Simulation summary

compound & space group & case & functional & remark & result \\
\hline
TlAg$_{2}$IO$_{6}$(0001) surface & R$\bar{3}$ & - & r²SCAN+rVV10 & - & work function 5.64 eV \\
HfMoO4 & P2/c & - & r²SCAN+U & - & formation energy -2.91 eV/atom \\
Mn3FeGe3 & C2/m & - & r²SCAN & - & volume 15.2 Å³/atom \\
InGe$_{3}$N$_{3}$ & P2$_{1}$/m & - & r²SCAN & - & density 5.77 g/cm³; energy above competing phases 75 meV/atom; cohesive energy 4.11 eV/atom; states at Fermi level 0.10 per eV per atom \\
BiRuO5 & P21 & - & r²SCAN+rVV10 & - & largest atomic moment 0.37 μB; magnetisation 0.00 T; lead of parallel spins over the best other order -1 meV per magnetic atom \\
spinel MnSc$_{2}$S$_{4}$ & - & - & r²SCAN & - & mean voltage with Li down to 0.05 V 0.63 V; capacity for Li down to 0.05 V 785 mAh/g; change of volume with Li down to 0.05 V 66 % \\
KTcO3 & Pm-3m & bands: r2scan, kelvin: 600 & r²SCAN+DMFT on the frontier bands at 600 K & - & instantaneous local moment along one axis by DMFT on the frontier bands 1.42 μB \\
Tm$_{2}$FeC$_{4}$(010) surface & Ibam & - & r²SCAN & 4f levels left out & ionization potential 2.49 eV \\
ZrNb$_{2}$Fe$_{4}$Ni & R3m & - & r²SCAN & - & shear modulus 71 GPa; Young's modulus 185 GPa \\
CuBi$_{3}$ & R$\bar{3}$m & - & r²SCAN+rVV10 & - & calculated band gap 0.00 eV \\
Bi$_{2}$Ge$_{2}$O$_{7}$ & Ima2 & NM calculation & r²SCAN & - & density 8.36 g/cm³; cohesive energy 4.49 eV/atom \\
Ni$_{2}$MoO$_{5}$ & I4$_{1}$/amd & - & r²SCAN & - & density 4.88 g/cm³; energy above competing phases 124 meV/atom; cohesive energy 5.19 eV/atom \\
Hf2Mn4InGa2C3 & Cmcm & - & r²SCAN & - & magnetic moment 0.00 μB/atom \\
HoCdMnScO$_{6}$ & P$\bar{1}$ & - & r²SCAN+U & 4f moments left out & largest atomic moment 2.60 μB; lead of parallel spins over the best other order -4 meV per magnetic atom \\
Cu$_{3}$InO$_{6}$ & P2$_{1}$/c & - & r²SCAN & - & volume 10.7 Å³/atom \\
CuScGaPN$_{4}$ & I$\bar{4}$ & - & r²SCAN & - & density 4.94 g/cm³; energy above competing phases 137 meV/atom; cohesive energy 4.98 eV/atom \\
Y$_{3}$ScO$_{6}$ & Ia$\bar{3}$ & - & HSE06 & - & calculated least direct gap 5.37 eV; calculated band gap with spin-orbit coupling 5.36 eV \\
TcNiSi$_{2}$(101) surface & P2$_{1}$ & NM calculation & r²SCAN & - & work function 4.97 eV \\
La2CoSb4 & P-4m2 & - & r²SCAN & - & formation energy -0.85 eV/atom \\
AlC$_{2}$N & R$\bar{3}$m & - & HSE06 & - & calculated band gap 0.00 eV \\
PtSi2O6 & C2 & - & r²SCAN & - & magnetic moment 0.00 μB/atom \\
Ba$_{2}$Ir$_{2}$S$_{5}$ & P2/c & - & r²SCAN & - & density 6.60 g/cm³; energy above competing phases 173 meV/atom; cohesive energy 4.88 eV/atom \\
Ca$_{5}$MgFe$_{4}$(CO$_{3}$)$_{12}$ & P$\bar{1}$ & - & r²SCAN & - & density 3.06 g/cm³; energy above competing phases 19 meV/atom; cohesive energy 5.81 eV/atom \\
BaTi$_{5}$Al$_{3}$ & P2$_{1}$/c & - & r²SCAN & - & density 3.82 g/cm³; energy above competing phases 54 meV/atom; cohesive energy 4.30 eV/atom; states at Fermi level 0.68 per eV per atom \\